Simulation summary

1. amorphous InGaZnO4, In atom (bonded to 5 O; 3.91 Å from the defect) at interstitial H (charge -1; as H on metal; nearest metals Zn at 1.8 Å, In at 2.0 Å, Ga at 2.8 Å, Ga at 3.1 Å and In at 3.2 Å): HSE06 on r²SCAN geometries (remark: such values missed their lab check, which had only other elements; a learned potential made the glass; usually not the lowest form at this charge) ¹¹⁵In quadrupole coupling C_Q (eQV_zz/h) -187 MHz